Crystal; System; Functional; Remark; Interlayer spacing (between the lower Ru and the upper Mo3Si) [Å]
hcp Ru(0001) / Mo-terminated A15 Mo3Si(001) junction; stack given from the bottom upwards, 15:4 matched surface cells, coherency strain up to 1.1%, azimuthal misorientation 14° between successive crystals' close-packed rows; r2SCAN meta-GGA; "an idealized interface; the two crystals' first layers interlock"; 0.19